{"formula": "GaAlSb2", "sg": "Pmm2, No. 25", "case": "neutral Al antisite on the Sb site (site 1 of 6), 24-atom supercell", "xc": "DFT (r2SCAN)", "mean outward NN displacement Δr around the defect [Å]": -0.072, "maximum host-atom displacement Δr_max [Å]": 0.096}
{"formula": "Zr3In", "sg": "I4/mmm, No. 139", "case": "neutral Zr vacancy (site 2 of 2), 36-atom supercell", "xc": "DFT (r2SCAN)", "mean outward NN displacement Δr around the defect [Å]": -0.033, "maximum host-atom displacement Δr_max [Å]": 0.122}
{"formula": "ZnIn2TiO6", "sg": "R3", "case": "neutral In vacancy (site 2 of 2), 40-atom cell", "xc": "hybrid DFT (HSE06)", "mean outward NN displacement Δr around the defect [Å]": 0.176, "maximum host-atom displacement Δr_max [Å]": 0.459}
{"formula": "Si3C", "sg": "Cmcm, No. 63", "case": "neutral Si vacancy (next to 2 C), 32-atom supercell", "xc": "DFT (r2SCAN)", "remark": "doubtful: the result may have an error that comes from the set-up or the analysis", "mean outward NN displacement Δr around the defect [Å]": 0.425}
{"formula": "CaCuPtGe2", "sg": "I-4m2, No. 119", "case": "neutral Pt antisite on the Ge site, 25-atom supercell", "xc": "DFT (r2SCAN)", "mean outward NN displacement Δr around the defect [Å]": 0.176, "maximum host-atom displacement Δr_max [Å]": 0.325}
{"formula": "Ba2UCu2S5", "sg": "C2/m, No. 12", "case": "neutral Cu vacancy, 30-atom supercell", "xc": "DFT-PBEsol", "mean outward NN displacement Δr around the defect [Å]": 0.051, "maximum host-atom displacement Δr_max [Å]": 0.117}
{"formula": "MgY2S3", "sg": "P-3m1, No. 164", "case": "neutral S vacancy (next to 6 Y), 24-atom supercell", "xc": "DFT (r2SCAN)", "mean outward NN displacement Δr around the defect [Å]": -0.009, "maximum host-atom displacement Δr_max [Å]": 0.066}
{"formula": "Fe2Co2Pt", "sg": "R3m", "case": "neutral Fe vacancy (next to 6 Co and 6 Fe), 35-atom cell", "xc": "DFT (r2SCAN)", "mean outward NN displacement Δr around the defect [Å]": -0.036, "maximum host-atom displacement Δr_max [Å]": 0.067}
{"formula": "PdNb2S6", "sg": "C2/m, No. 12", "case": "neutral Pd antisite on the S site (site 2 of 3), 27-atom supercell", "xc": "r²SCAN+rVV10", "mean outward NN displacement Δr around the defect [Å]": 0.026, "maximum host-atom displacement Δr_max [Å]": 0.165}
{"formula": "GaAl4BP6", "sg": "P1, No. 1", "case": "neutral Al antisite on the P site (site 4 of 6), 24-atom supercell", "xc": "DFT (r2SCAN)", "mean outward NN displacement Δr around the defect [Å]": 0.141, "maximum host-atom displacement Δr_max [Å]": 0.275}
{"formula": "Ir7Pt", "sg": "Fm-3m, No. 225", "case": "neutral Pt antisite on the Ir site (next to 10 Ir and 2 Pt), 32-atom supercell", "xc": "DFT (r2SCAN)", "mean outward NN displacement Δr around the defect [Å]": 0.021, "maximum host-atom displacement Δr_max [Å]": 0.025}
{"formula": "Hf2TiInN", "sg": "P4/mmm, No. 123", "case": "neutral Hf antisite on the Ti site, 30-atom supercell", "xc": "DFT (r2SCAN)", "mean outward NN displacement Δr around the defect [Å]": 0.107, "maximum host-atom displacement Δr_max [Å]": 0.107}